Calculated properties

Cu₄RhZn₅ in #123, (101) facet, 8.7-Å-thick slab by GGA-PBEsol → density of states within about 0.2 eV of the Fermi energy 0.378 states/eV per atom
PtSbSr in #187, (11-20) facet, 4.5-Å-thick slab by HSE (remark: doubtful) → density of states within about 0.2 eV of the Fermi energy 0.591 states/eV per atom
AsGe₂La₄ in #122, Bi dopant on an As site, 1 out of 4 by r2SCAN+SOC → density of states within about 0.4 eV of the Fermi energy 0.711 states/eV per atom
Al₆TaW₄ in #38 by EAM (force field) (remark: doubtful: the cell and its end members may not have kept one structure) → energy relative to the composition-weighted average of Ta₅Al₆ and W₅Al₆ in their Cmmm forms -3.478 meV/atom
Ga₇InP₈ in #38, neutral antisite In on the Ga sublattice (site 4 of 4), periodic cell with 32 atoms by HSE → theoretical max. energy gap near E_F 2.115 eV, theoretical occupied-unoccupied gap 2.115 eV
AsMnO₆Sr in #149, neutral O vacancy, pure-element reservoirs, 27-atom supercell by OFR2 (remark: doubtful: it includes the strain energy of another functional's geometry) → ΔE_f 0.5 eV
F₆MgMnTl₂ in #225 by GGA-PBEsol → largest on-site spin moment 4.362 Bohr magnetons
Na₄O₅U in #87, (001) facet, 4.6-Å-thick slab by HISS+SOC → theoretical minimum vertical band gap 4.492 eV
AuMgSb in #216 by v2-sregTM → density of states within about 0.2 eV of the Fermi energy 0.169 states/eV per atom, Fermi velocity averaged over the Fermi surface 6.563 10⁵ m/s
Cd₂S₂Se₃Zn₃ in #44, (100) facet, 8.0-Å-thick slab by HSE → E_surf 0.3 J/m2
β1-Ni₃Si, As dopant on a Ni site, 1 out of 24 by HSE → substitution energy E_sub 1.1 eV
RuPt4Cu2Al in P4/mmm, neutral Cu vacancy (next to 8 Pt and 4 Ru), 32-atom cell, from the pure elements by HSE (remark: doubtful: it includes the strain energy of another functional's geometry) → ΔE_f 1.7 eV